Simulation summary

monoclinic Mg3CdHgSeTe4 (Cm, No. 8) by vdW-DF-cx -> energy of mixing from Cd4HgSeTe4 and Mg4HgSeTe4 in the Imm2 structure -4.410 meV/atom